GFN1-xTB (tight binding) predicts that Si5C3Ge2 (space group R3m) ((0001) plane strained biaxially by +3%, remaining dimensions unchanged) (remark: doubtful: it relaxed to a cell whose proportions differ from the given one's by over 8%) has a calculated electronic band gap of 0.00 eV.
AM05 gives Ti5Co11 (space group P4mm) a calculated electronic band gap of 0.00 eV.
LDA gives AlB2P3 (space group Cmcm) a calculated electronic band gap of 0.38 eV.
HSE06@PBE predicts that K6ZnTe4 (space group P6_3mc) has a calculated electronic band gap of 2.30 eV.